DFT results

- GdYCu2Te4 (Cccm, No. 66): r2SCAN meta-GGA max. atomic moment 7.01 μ_B, net magnetization 0.00 T, FM stabilisation energy against the most favourable competing order -4 meV per magnetic atom